We ran optB88-vdW on a neutral La vacancy (next to 8 Ge and 8 Pd) in Pd4La2Ge3As (P4mm) (30-atom simulation cell, with respect to the elemental phases) (remark: doubtful: it includes the strain energy of another functional's geometry) and found that its formation energy is 4.3 eV. When Te2SeO7 (Pmn2_1) is calculated with SevenNet-l3i5+D3(BJ) (machine-learned potential), the formation energy is -0.9 eV/atom. We ran r2SCAN on In2AgSc3 (P-3m1) and found that its density of states within about 0.4 eV of the Fermi level is 0.739 states/eV per atom. When Pd2Y3 (P4/mbm) is calculated with HISS, the density of states within about 0.2 eV of the Fermi level is 0.579 states/eV per atom. When antiperovskite SnSr3O (Pm-3m) is calculated with HSE06, the formation energy is -1.6 eV/atom. We ran MACE-MPA-0 (machine-learned potential) on Sn2AuAgSb2 (P-4m2) and found that its elastic Debye temperature is 73.52 K. We ran r2SCAN on an Au-for-Cu substitution in CuLaCa2 (P4mm) (1 out of 8) and found that its substitution energy is -1.6 eV. When Mg2CdN2 (I4/mmm) is calculated with r2SCAN (remark: doubtful), the shortest distance between two atoms is 2.065 Å. We ran PET-OMAD-S (machine-learned potential) on Ti4GaSn (P-6m2) and found that its volume is 17 Å³/atom. When MoZr2Mg (P4/mmm) is calculated with LDA, the density of states within about 0.2 eV of the Fermi level is 0.942 states/eV per atom and the mean Fermi velocity is 3.259 10⁵ m/s. When SnHf2Ca3N6 (C2/m) is calculated with r2SCAN, the mean distance from Hf to its 6 nearest neighbours is 2.230 Å and the mean distance from Sn to its 6 nearest neighbours is 2.279 Å. We ran r2SCAN-L on CuPSe (Pnma) (remark: doubtful: it includes the strain energy of another functional's geometry) and found that its formation energy is -0.2 eV/atom.